{"formula": "wurtzite gallium nitride", "sg": "P6_3mc, #186", "case": "Ru_{Ga}, charge 0, spin 1/2, about Cs symmetry, nucleus: Ga with 4 N at 1.95 to 1.96 Å, 3.24 Å from the atom with the most spin, mean of 2 alike", "xc": "PBEsol on HSE06 geometries", "remark": "the isotropic part lacks core polarization", "⁶⁹Ga isotropic hyperfine coupling [MHz]": 59.7, "dipolar hyperfine coupling T(⁶⁹Ga) (A∥ = A_iso + 2T) [MHz]": 2.11}